DFT results

We ran r²SCAN+rVV10 on a free-standing (111) film of 5 cation layers cut from monoclinic (P21/c) HfO2 (with 1 H2O taken up on each face per 49 Å² cell) (remark: not checked against measurements) and found that its effective coordination number in cation layer 1 (counted from the surface, mean of both faces) is 5.9, its effective coordination number in cation layer 2 (counted from the surface, mean of both faces) is 6.6 and its effective coordination number in cation layer 3 (counted from the surface, mean of both faces) is 6.8.
When a vacuum-separated ZrO2 (110) slab containing 2 cation planes and constructed from the tetragonal structure (space group P42/nmc) (indexed with a = 3.6 Å, b = 3.6 Å, c = 5.2 Å, 2 × (O → 2 F) per 26 Å² surface cell on each side) is calculated with r²SCAN+rVV10 (remark: not checked against measurements; the film left that phase as it relaxed, and what it became depends on the search), the effective coordination number in cation layer 1 (counted from the surface, mean of both faces) is 6.9.
We ran r²SCAN+rVV10 on an unsupported 5-cation-layer (111) slab cleaved from ferroelectric o-Hf0.5Zr0.5O2 (Pca21) (c as the polar axis, Hf layers alternating with Zr layers, 45 Å² surface cell with 1 H⁺ bound to the negative side and 1 OH⁻ to the positive side) (remark: not checked against measurements) and found that its effective coordination number in cation layer 1 (counted from the polarization's positive face) is 6.0, its effective coordination number in cation layer 2 (counted from the polarization's positive face) is 6.7, its effective coordination number in cation layer 3 (counted from the polarization's positive face) is 6.8, its effective coordination number in cation layer 4 (counted from the polarization's positive face) is 6.8 and its effective coordination number in cation layer 5 (counted from the polarization's positive face) is 5.9.